Simulation summary

r2SCAN with HSE06 band edges predicts that Ce on the Si site in β-Si3N4 (remark: less sure for a partly filled d or f shell; the host's gap may be too narrow; not checked against measurements) has a transition level above valence band (0/-1) of 3.35 eV and a transition level below conduction band (0/-1) of 2.42 eV.

LAK on r2SCAN geometries predicts that an O atom (bonded to 2 Ga and 1 Zn; 3.05 Å from the defect) at interstitial H (charge -1; as H on metal; nearest metals In at 1.8 Å, Ga at 2.7 Å, Ga at 2.7 Å, Zn at 2.8 Å and Zn at 2.9 Å) in amorphous In-Ga-Zn oxide (In:Ga:Zn = 1:3:2) (remark: such values missed their lab check; a learned potential made the glass; usually not the lowest form at this charge) has a quadrupole coupling C_Q of ¹⁷O of 4.06 MHz.